{"formula": "TiIrAu", "sg": "C2/m, monoclinic", "case": "(100)-oriented surface, 4.4 Å film", "xc": "r2SCAN meta-GGA", "surface energy [J/m2]": 1.72}
{"formula": "ZrTiAs₂Te₂", "sg": "Imm2, orthorhombic", "case": "(100)-oriented surface, 3.6 Å film", "xc": "DFT-LDA", "remark": "doubtful: it includes the strain energy of another functional's geometry", "surface energy [J/m2]": 1.00}
{"formula": "La₄AgIn", "sg": "P4/mmm, tetragonal", "case": "(110)-oriented surface, 5.5 Å film", "xc": "r2SCAN meta-GGA", "surface energy [J/m2]": 0.69}
{"formula": "Au₂Ag₆Sb", "sg": "Immm, orthorhombic", "case": "(010)-oriented surface, 17.4 Å film", "xc": "WC", "remark": "doubtful: it includes the strain energy of another functional's geometry", "surface energy [J/m2]": 1.20}
{"formula": "Cs₂PoI₆", "sg": "Fm3̄m, cubic", "case": "(111)-oriented surface, 20.3 Å film", "xc": "DFT (PBEsol)", "surface energy [J/m2]": 0.05}
{"formula": "PbSn4Se5", "sg": "C2/m", "case": "(100) surface, 6.1 Å film", "xc": "SG4", "remark": "doubtful: it includes the strain energy of another functional's geometry", "surface energy [J/m2]": 0.43}
{"formula": "AuSnBi", "sg": "F4̄3m, cubic", "case": "(110)-oriented surface, 12.1 Å film", "xc": "HSE06 hybrid DFT", "remark": "doubtful: it includes the strain energy of another functional's geometry", "surface energy [J/m2]": 0.43}
{"formula": "Mn₂CoSn", "sg": "F4̄3m, cubic", "case": "(110)-oriented surface, 4.2 Å film", "xc": "optPBE-vdW", "remark": "doubtful: it includes the strain energy of another functional's geometry", "surface energy [J/m2]": 1.37}
{"formula": "MgHg₄STe₄", "sg": "Imm2, orthorhombic", "case": "(010)-oriented surface, 9.1 Å film", "xc": "r2SCAN meta-GGA", "surface energy [J/m2]": 0.17}
{"formula": "MoRhPt", "sg": "I4mm, tetragonal", "case": "(110)-oriented surface, 9.7 Å film", "xc": "r²SCAN+SOC", "surface energy [J/m2]": 2.74}
{"formula": "Y₃NiZn₂Al₃", "sg": "P6̄2m, hexagonal", "case": "(101̄0)-oriented surface, 12.0 Å film", "xc": "HSE06 hybrid DFT", "remark": "doubtful: it includes the strain energy of another functional's geometry", "surface energy [J/m2]": 1.32}
{"formula": "Rh₂AgSi", "sg": "P4/mmm, tetragonal", "case": "(110)-oriented surface, 4.0 Å film", "xc": "DFT (PBEsol)", "surface energy [J/m2]": 1.85}
{"formula": "GaTaO4", "sg": "Pbcn", "case": "(010) surface, 17.4 Å film", "xc": "DFT (PBEsol)", "surface energy [J/m2]": 1.21}
{"formula": "Hf₂CN", "sg": "P4/nmm, tetragonal", "case": "(100)-oriented surface, 9.7 Å film", "xc": "PET-OMAD-S (machine-learned potential)", "surface energy [J/m2]": 3.33}
{"formula": "Fr₂SnI₄", "sg": "I4/mmm, tetragonal", "case": "(100)-oriented surface, 12.3 Å film", "xc": "HSE06 hybrid DFT", "surface energy [J/m2]": 0.04}
{"formula": "Nb3Au2", "sg": "I4/mmm", "case": "(110) surface, 9.5 Å film", "xc": "PET-OMAD-S (machine-learned potential)", "surface energy [J/m2]": 1.84}
{"formula": "TiVO4", "sg": "C2221", "case": "(110) surface, 9.2 Å film", "xc": "HSEsol", "remark": "doubtful: it includes the strain energy of another functional's geometry", "surface energy [J/m2]": 0.92}
{"formula": "V5Mo4Rh", "sg": "P4/mmm", "case": "(101) surface, 8.9 Å film", "xc": "r2SCAN meta-GGA", "surface energy [J/m2]": 3.13}
{"formula": "Hf₂Rh₆C", "sg": "Fm3̄m, cubic", "case": "(111)-oriented surface, 18.3 Å film", "xc": "PET-OMAD-S (machine-learned potential)", "surface energy [J/m2]": 2.17}
{"formula": "HfW₂RuO₈", "sg": "Cmm2, orthorhombic", "case": "(010)-oriented surface, 10.3 Å film", "xc": "DFT (PBEsol)", "surface energy [J/m2]": 1.16}
{"formula": "CrMoCN", "sg": "P3m1, trigonal", "case": "(112̄0)-oriented surface, 5.6 Å film", "xc": "DFT (PBEsol)", "surface energy [J/m2]": 2.67}
{"formula": "Ta₂Mo", "sg": "I4/mmm, tetragonal", "case": "(110)-oriented surface, 4.5 Å film", "xc": "DFT (PBEsol)", "surface energy [J/m2]": 2.87}
{"formula": "KTl₂Br₃", "sg": "Immm, orthorhombic", "case": "(010)-oriented surface, 6.5 Å film", "xc": "r²SCAN+SOC", "remark": "doubtful: it includes the strain energy of another functional's geometry", "surface energy [J/m2]": 0.10}
{"formula": "UHg₂", "sg": "P6/mmm, hexagonal", "case": "(101̄0)-oriented surface, 17.6 Å film", "xc": "DFT-LDA", "surface energy [J/m2]": 1.30}